Calculated properties

monoclinic arsenic selenide (P21/c, No. 14), point defect Cr_i, best-case growth conditions for incorporation, μ_Cr = -1.8 eV with the elemental standard state as zero; r2SCAN+rVV10 with HSE06 band edges (remark: a lower state may be missing; not converged with the cell's size; the defect may not keep this charge in a larger cell; not checked against measurements); formation energy at the VBM for charge state -4: 9.42 eV
tetragonal PbTiO3 (P4mm), Ni on Ti's site, in the growth that favours it most, with chemical potentials relative to the elements of -1.31 eV for Ni and -8.05 eV for Ti; r2SCAN with HSE06 band edges (remark: not checked against measurements); formation energy at the VBM for charge state +1: 1.95 eV; formation energy at the VBM for charge state 0: 2.10 eV; formation energy at the VBM for charge state -1: 2.35 eV; formation energy at the VBM for charge state -2: 3.03 eV; defect formation energy E^f for a mid-gap Fermi level: -0.02 eV
Aurivillius-phase strontium bismuth tantalate (Cmc21, No. 36), point defect Cr_i, best-case growth conditions for incorporation, μ_Cr = -2.76 eV with the elemental standard state as zero; r2SCAN with HSE06 band edges (remark: a lower state may be missing; an unsure finite-size correction; not checked against measurements); formation energy at the VBM for charge state +6: -10.28 eV
ordered AlSb0.5As0.5 (P-4m2, No. 115), point defect Na_Al, ordered alloy, at the chemical-potential limit that minimizes the defect formation energy, μ_Na = -0.88 eV and μ_Al = -0.48 eV referenced to the elements; r2SCAN+rVV10 with HSE06 band edges + a polaron self-interaction correction (remark: not checked against measurements); formation energy at the VBM for charge state -1: 2.89 eV; defect formation energy E^f for a mid-gap Fermi level: 2.22 eV
fluorite calcium fluoride, point defect Ag_i, best-case growth conditions for incorporation, μ_Ag = 0 eV with the elemental standard state as zero; r2SCAN with HSE06 band edges (remark: a lower state may be missing; the guest may have taken a host atom's site; not checked against measurements); formation energy at the VBM for charge state -1: 13.20 eV
ordered GeSe0.25S0.75 (P-1, No. 2), point defect Ru_i, ordered alloy, at the chemical-potential limit that minimizes the defect formation energy, μ_Ru = -1.02 eV referenced to the element; r2SCAN+rVV10 with HSE06 band edges (remark: a lower state may be missing; not checked against measurements); formation energy at the VBM for charge state +3: 1.38 eV; formation energy at the VBM for charge state +2: 0.94 eV; formation energy at the VBM for charge state +1: 1.53 eV; formation energy at the VBM for charge state 0: 2.29 eV; formation energy at the VBM for charge state -1: 3.11 eV; formation energy at the VBM for charge state -2: 4.05 eV
ordered In0.25Al0.75P (P-43m, No. 215), point defect Hf_In, ordered alloy, at the chemical-potential limit that minimizes the defect formation energy, μ_Hf = -2.12 eV and μ_In = 0 eV referenced to the elements; r2SCAN with HSE06 band edges + a polaron self-interaction correction (remark: not checked against measurements); formation energy at the VBM for charge state 0: 2.63 eV
silicon carbodiimide nitride (Aea2, No. 41), point defect Ag_C, for atomic reservoirs at Δμ(Ag) = 0 eV and Δμ(C) = 0 eV, zero being the pure element; r2SCAN with HSE06 band edges (remark: the host itself is unstable; the chemical potentials are unsure; not converged with the cell's size; not checked against measurements); formation energy at the VBM for charge state +1: 5.85 eV; formation energy at the VBM for charge state 0: 7.09 eV; formation energy at the VBM for charge state -1: 9.23 eV
cristobalite-like germanium diselenide (I-42d, No. 122), point defect Sr_Ge, dopant-favourable growth limit, (Δμ_Sr, Δμ_Ge) = (-4.87, -0.9) eV with respect to the elements; r2SCAN+rVV10 with HSE06 band edges (remark: not converged with the cell's size; not checked against measurements); formation energy at the VBM for charge state +2: 1.71 eV; formation energy at the VBM for charge state +1: 2.06 eV; formation energy at the VBM for charge state 0: 2.54 eV; formation energy at the VBM for charge state -2: 5.10 eV; defect formation energy E^f for a mid-gap Fermi level: 2.54 eV
ferroelectric LiTaO3 (R3c), interstitial Cl, with the pure elements as reservoirs; HSE06 hybrid DFT (remark: a lower state may be missing; the guest may have taken a host atom's site; an unsure finite-size correction; not checked against measurements); formation energy at the VBM for charge state +5: -4.82 eV
cubic boron phosphide, point defect Pt_B, dopant-favourable growth limit, (Δμ_Pt, Δμ_B) = (-0.97, -0.26) eV with respect to the elements; r2SCAN with HSE06 band edges (remark: the defect may not keep this charge in a larger cell; an unsure finite-size correction; not checked against measurements); formation energy at the VBM for charge state +3: 3.97 eV
orthorhombic PZO, point defect W_Pb, 4h site with 8 bonds to O averaging 2.73 Å, at the point in the growth window where the defect forms most readily, element-referenced μ(W) = -2.56 eV and μ(Pb) = 0 eV; r2SCAN with HSE06 band edges (remark: not checked against measurements); formation energy at the VBM for charge state +4: -5.42 eV; formation energy at the VBM for charge state +3: -2.91 eV; formation energy at the VBM for charge state +2: -0.60 eV; formation energy at the VBM for charge state +1: 2.67 eV; formation energy at the VBM for charge state -1: 8.72 eV; formation energy at the VBM for charge state -2: 11.94 eV
MgZnO2 (Pmc21), interstitial Ni, an ordered alloy, in the growth that favours it most, with chemical potentials relative to the elements of 0 eV for Ni; r2SCAN with HSE06 band edges (remark: a lower state may be missing; not checked against measurements); formation energy at the VBM for charge state +1: 0.45 eV; formation energy at the VBM for charge state 0: 3.41 eV
ceria (cerium dioxide) (Fm-3m, No. 225), point defect Gd_Ce, dopant-favourable growth limit, (Δμ_Gd, Δμ_Ce) = (-7.72, -8.97) eV with respect to the elements; r2SCAN with HSE06 band edges (remark: the guest's 4f shell is frozen; not checked against measurements); formation energy at the VBM for charge state +2: -0.44 eV; formation energy at the VBM for charge state +1: 0.37 eV; formation energy at the VBM for charge state -1: 2.06 eV; defect formation energy E^f for a mid-gap Fermi level: 0.25 eV
ordered Hf0.5Zr0.5O2 (P21, No. 4), point defect Li_i, ordered alloy, at the chemical-potential limit that minimizes the defect formation energy, μ_Li = -0.61 eV referenced to the element; r2SCAN with HSE06 band edges (remark: a lower state may be missing; not checked against measurements); formation energy at the VBM for charge state +1: -2.80 eV; defect formation energy E^f for a mid-gap Fermi level: 0.05 eV
3C-silicon carbide (F4̄3m, cubic), Er atom occupying a C lattice site, Δμ_Er = 0 eV, Δμ_C = 0 eV, relative to the elemental phases; r2SCAN with HSE06 band edges (remark: not converged with the cell's size; the defect may not keep this charge in a larger cell; the guest's 4f shell is frozen; not checked against measurements); formation energy at the VBM for charge state -1: 13.04 eV
ordered Ga0.5Al0.5Sb (P-4m2, No. 115), point defect Re_Al, ordered alloy, at the chemical-potential limit that minimizes the defect formation energy, μ_Re = -0.21 eV and μ_Al = -0.48 eV referenced to the elements; r2SCAN+rVV10 with HSE06 band edges (remark: not checked against measurements); formation energy at the VBM for charge state +1: 3.15 eV; formation energy at the VBM for charge state 0: 3.36 eV; formation energy at the VBM for charge state -1: 4.52 eV; formation energy at the VBM for charge state -2: 6.06 eV; defect formation energy E^f for a mid-gap Fermi level: 3.36 eV
Bi3SbTe6 (R-3m), interstitial B, an ordered alloy, in the growth that favours it most, with chemical potentials relative to the elements of 0 eV for B; r2SCAN+rVV10 with HSE06 band edges (remark: a lower state may be missing; not checked against measurements); formation energy at the VBM for charge state +3: 1.10 eV; formation energy at the VBM for charge state +2: 1.46 eV; formation energy at the VBM for charge state +1: 1.79 eV; formation energy at the VBM for charge state -1: 3.67 eV; defect formation energy E^f for a mid-gap Fermi level: 2.14 eV
ordered Sc0.125Al0.875N (Cm, No. 8), point defect Ta_i, ordered alloy, at the chemical-potential limit that minimizes the defect formation energy, μ_Ta = -0.43 eV referenced to the element; r2SCAN with HSE06 band edges (remark: a lower state may be missing; not converged with the cell's size; the host itself is unstable; the chemical potentials are unsure; not checked against measurements); formation energy at the VBM for charge state 0: 9.59 eV
C-type dysprosia, point defect F_i, best-case growth conditions for incorporation, μ_F = -3.54 eV with the elemental standard state as zero; r2SCAN with HSE06 band edges (remark: a lower state may be missing; the guest's 4f shell is frozen; not checked against measurements); formation energy at the VBM for charge state +1: 1.64 eV; defect formation energy E^f for a mid-gap Fermi level: -0.11 eV
ordered Mg0.75Cd0.25Te (P-43m, No. 215), point defect Si_i, ordered alloy, at the chemical-potential limit that minimizes the defect formation energy, μ_Si = 0 eV referenced to the element; r2SCAN+rVV10 with HSE06 band edges (remark: a lower state may be missing; the guest may have taken a host atom's site; an unsure finite-size correction; not checked against measurements); formation energy at the VBM for charge state +4: 0.05 eV
rhombohedral yttrium oxyfluoride, point defect Ni_i, each chemical potential set to the energy per atom of the pure element; HSE06 hybrid DFT (remark: a lower state may be missing; a hybrid suits this metal reservoir poorly; not checked against measurements); formation energy at the VBM for charge state 0: 4.40 eV; formation energy at the VBM for charge state -2: 16.13 eV
ordered ZnSe0.25S0.75 (P-43m, No. 215), point defect Sb_S, ordered alloy, at the chemical-potential limit that minimizes the defect formation energy, μ_Sb = -0.15 eV and μ_S = -1.97 eV referenced to the elements; r2SCAN with HSE06 band edges (remark: not checked against measurements); formation energy at the VBM for charge state +2: 0.49 eV; formation energy at the VBM for charge state +1: 0.63 eV; formation energy at the VBM for charge state -1: 2.93 eV; defect formation energy E^f for a mid-gap Fermi level: 1.41 eV
2H-molybdenum ditelluride (P63/mmc, No. 194), point defect Co_Mo, dopant-favourable growth limit, (Δμ_Co, Δμ_Mo) = (0, -0.3) eV with respect to the elements; r2SCAN+rVV10 with HSE06 band edges (remark: a lower state may be missing; not checked against measurements); formation energy at the VBM for charge state -3: 5.40 eV
hafnia (P42/nmc, No. 137), point defect Co_Hf, dopant-favourable growth limit, (Δμ_Co, Δμ_Hf) = (-1.77, -9.07) eV with respect to the elements; r2SCAN with HSE06 band edges (remark: not checked against measurements); formation energy at the VBM for charge state 0: 2.47 eV; formation energy at the VBM for charge state -1: 3.96 eV; formation energy at the VBM for charge state -2: 6.31 eV; formation energy at the VBM for charge state -3: 11.64 eV; formation energy at the VBM for charge state -4: 16.53 eV; defect formation energy E^f for a mid-gap Fermi level: -0.06 eV
zinc-blende InP (F-43m), interstitial Cr, in the growth that favours it most, with chemical potentials relative to the elements of -0.47 eV for Cr; r2SCAN+rVV10 with HSE06 band edges (remark: a lower state may be missing; not checked against measurements); formation energy at the VBM for charge state +2: 0.71 eV; formation energy at the VBM for charge state +1: 0.89 eV; defect formation energy E^f for a mid-gap Fermi level: 1.60 eV
ZnInGaO4 (R3m), Ir on In's site, with the pure elements as reservoirs; HSE06 hybrid DFT (remark: a hybrid suits this metal reservoir poorly; not checked against measurements); formation energy at the VBM for charge state +3: -0.15 eV; formation energy at the VBM for charge state +2: -0.14 eV
luzonite-type Ga0.75Al0.25As, point defect Rh_Ga, ordered alloy, at the chemical-potential limit that minimizes the defect formation energy, μ_Rh = -1.3 eV and μ_Ga = -0.68 eV referenced to the elements; r2SCAN with HSE06 band edges (remark: the defect may not keep this charge in a larger cell; not checked against measurements); formation energy at the VBM for charge state -3: 7.29 eV
ordered Mg0.5Zn0.5Se (P-4m2, No. 115), point defect Sc_Zn, ordered alloy, at the chemical-potential limit that minimizes the defect formation energy, μ_Sc = -2.46 eV and μ_Zn = 0 eV referenced to the elements; r2SCAN+rVV10 with HSE06 band edges (remark: not checked against measurements); formation energy at the VBM for charge state +1: -0.98 eV; formation energy at the VBM for charge state -1: 4.79 eV; defect formation energy E^f for a mid-gap Fermi level: 0.50 eV
B-Nb2O5 (C2/c), interstitial Fe, in the growth that favours it most, with chemical potentials relative to the elements of 0 eV for Fe; r2SCAN with HSE06 band edges (remark: a lower state may be missing; an unsure finite-size correction; not checked against measurements); formation energy at the VBM for charge state +6: -10.44 eV; formation energy at the VBM for charge state +5: -11.37 eV
In3AlAs4 (P-43m), interstitial K, an ordered alloy, in the growth that favours it most, with chemical potentials relative to the elements of -0.99 eV for K; r2SCAN+rVV10 with HSE06 band edges (remark: a lower state may be missing; not checked against measurements); formation energy at the VBM for charge state +1: 1.38 eV; defect formation energy E^f for a mid-gap Fermi level: 1.90 eV
cubic boron arsenide (F-43m, No. 216), point defect Nb_B, dopant-favourable growth limit, (Δμ_Nb, Δμ_B) = (-1.86, -0.24) eV with respect to the elements; r2SCAN with HSE06 band edges (remark: not checked against measurements); formation energy at the VBM for charge state +2: 5.48 eV; formation energy at the VBM for charge state +1: 5.55 eV; formation energy at the VBM for charge state 0: 6.26 eV; formation energy at the VBM for charge state -1: 7.48 eV; formation energy at the VBM for charge state -2: 9.27 eV; defect formation energy E^f for a mid-gap Fermi level: 6.26 eV